Within DFT-HSE06, cubic CaTiO3 (Pm-3m) is found to have a mass density of 3.970 g/cm^3, an avg. NN distance rNN of 2.082 Å, a unit cell dimension a of 3.845 Å and a mean bond length at the Ca site for 12-fold coordination of 2.719 Å. In the lab, it shows a = 3.81 Å (E2_1 (perovskite type), listed as cubic, diffraction). In the lab, CaTiO3 (perovskite, Pnma) shows a density of 4 g/cm³ (specific gravity).